DFT results

Cs₂NaZnF₆ (Fm3̄m, no. 225), at 16 GPa by DFT-r2SCAN (remark: doubtful: the average over energy may be far from the value at the Fermi level itself, and can even change the other way) → density of states within about 0.2 eV of the Fermi energy 1.036 states/eV per atom
GeSc2STe3 (R3m), -1% biaxial strain in the (0001) plane by OFR2 → density of states within about 0.2 eV of the Fermi energy 0.251 states/eV per atom
CaYPt₂ (P4/mmm, no. 123) by DFT-r2SCAN → density of states within about 0.2 eV of the Fermi energy 0.411 states/eV per atom, average electron speed at the Fermi level 7.285 10⁵ m/s, directionally averaged bare plasma frequency 6.139 eV, Drude ħω_p (ab-plane component) 6.095 eV, free-carrier plasma energy in the c direction 6.225 eV, (ρλ)_avg over directions 11.70 10⁻¹⁶ Ω m²
Cu₂SnTe₃ (Imm2, no. 44), at 3 GPa by DFT-PBEsol → density of states within about 0.2 eV of the Fermi energy 0.125 states/eV per atom
Nb₄Mo (I4/m, no. 87) by DFT-PBEsol → density of states within about 0.2 eV of the Fermi energy 1.118 states/eV per atom, Voigt–Reuss–Hill shear modulus 40.51 GPa, Hill Young's modulus E_H 113.8 GPa, C11 263.1 GPa, C12 171.2 GPa, C13 154.0 GPa
La₂NiSi (R3m, no. 160), on the lattice of La2NiGa by DFT-PBEsol → density of states within about 0.2 eV of the Fermi energy 0.633 states/eV per atom, average electron speed at the Fermi level 2.754 10⁵ m/s, directionally averaged bare plasma frequency 2.166 eV, Drude ħω_p (ab-plane component) 2.157 eV, free-carrier plasma energy in the c direction 2.184 eV, (ρλ)_avg over directions 34.37 10⁻¹⁶ Ω m²
Ta₄AuC₂As (P6̄m2, no. 187) by DFT-HSE06 → density of states within about 0.2 eV of the Fermi energy 0.246 states/eV per atom
TiNbMoZn (P4mm, no. 99) by AM05 → density of states within about 0.2 eV of the Fermi energy 0.838 states/eV per atom, average electron speed at the Fermi level 2.783 10⁵ m/s
ScRh₂Si₂ (I4/mmm, no. 139) by HISS → density of states within about 0.2 eV of the Fermi energy 0.307 states/eV per atom
Ag₃Zn (P6₃/mmc, no. 194) by DFT (LDA) → density of states within about 0.2 eV of the Fermi energy 0.246 states/eV per atom
NbCo₄Al (F4̄3m, no. 216), +1.5% uniaxial strain along [001] by DFT-r2SCAN → density of states within about 0.2 eV of the Fermi energy 1.176 states/eV per atom, elastic strain energy 1.812 meV/atom, uniaxial stress (+ tensile, − compressive) 3.196 GPa
ThSiSe (I4/mmm, no. 139), +3% shear strain between [110] and [001] by DFT-r2SCAN → density of states within about 0.2 eV of the Fermi energy 0.110 states/eV per atom, elastic strain energy 4.044 meV/atom, τ 1.823 GPa